Simulation summary

1. Cs2AgCuBr4Cl2 (space group I4/mmm): HSE06 computed least direct gap 0.46 eV, computed band gap with spin-orbit coupling 0.34 eV, computed least direct gap with spin-orbit coupling 0.45 eV
2. La3BiSn4O14 (space group R-3m): r²SCAN electrons per atom (filled shells, O 2p) 4.9, band centre from the valence band top (filled shells, O 2p) -1.78 eV
3. Y3Cu2In9 (space group Immm, #71): r²SCAN energy of formation -0.4 eV/atom
4. Sc4MgIr2Ga (space group R-3m, #166): r²SCAN unscreened plasma energy of free electrons 3.02 eV, least unscreened plasma energy over polarisations 2.63 eV, lowest plasmon 13.55 eV, sunlight absorbed by an opaque piece 50 %, daylight through a 10 nm film 39 %, width of hyperbolic range 0.00 eV
5. MoNi5Zn4 (space group P4/mmm, #123): r²SCAN resistivity times mean free path along worst axis 11.9 ×10⁻¹⁶ Ω m²
6. Rb2TlLaCl6 (space group P21/c): r2SCAN+rVV10 electrons per atom (filled shells, La 4f) 0.2, band centre from the valence band top (filled shells, La 4f) -1.30 eV, electrons per atom (filled shells, Cl 3p) 5.6, band centre from the valence band top (filled shells, Cl 3p) -1.56 eV
7. KSc(SeO4)2 (space group C2/m, #12): r²SCAN electron mass (along b) 0.72 m_e, electron mass (along a) 1.2 m_e
8. Mg3Rh4Al (space group R-3m, #166): r²SCAN bulk modulus 148 GPa